| Compound | Symmetry | Case | Theory | Remark | Result |
|---|---|---|---|---|---|
| W2Mo2S5Te3 | P3m1, no. 156 | Bi_{Te} (site 3 of 3), 1 out of 9 | DFT-HSE06 | - | calculated ε(lowest unoccupied) − ε(highest occupied) 0.000 eV; total spin moment per cell 1 Bohr magnetons; maximum atom-resolved spin moment 0.412 Bohr magnetons |
| intermetallic Fe6CoPd3Ni2 | P4mm, no. 99 | - | r²SCAN+rVV10 | - | D(E) averaged from about 0.4 eV below to about 0.4 eV above EF 0.661 states/eV per atom; spin polarisation of the electronic states near the Fermi level -62.00 %; maximum atom-resolved spin moment 3.251 Bohr magnetons |
| La2Pt6Zn | - | (0001) film, about 12 Å thick (on the ordered crystal's own axes) | vdW-DF-cx | - | D(E) averaged from about 0.2 eV below to about 0.2 eV above EF 0.254 states/eV per atom |
| V3Cr | Immm | - | PET-OMat-S (machine-learned potential) | without LO-TO splitting | maximum zone-center phonon frequency (no LO-TO splitting) 281 cm-1 |
| intermetallic Co4NiCu2 | R-3m, no. 166 | (11-20) face, 3.7 Å thick film | DFT-PBEsol | - | workfunction 4.49 eV |
| copper palladium oxide (CuPd4O8) | R3m, no. 160 | - | MACE-MPA-0 (machine-learned potential) | - | isotropic aggregate VS 1.219 km s⁻¹; elastic-constant Debye temperature TD 176.7 K |
| 3R-copper indium oxide | - | S_{O}, 1 out of 14 | DFT-HSE06 | - | energy of substitution 2.25 eV |
| tantalum ruthenium aluminum carbide (Ta8RuAlC6) | P-6m2, no. 187 | Sc_{Ta} (site 2 of 4), with 12.5% scandium | DFT-HSE06 | - | D(E) averaged from about 0.4 eV below to about 0.4 eV above EF 0.292 states/eV per atom |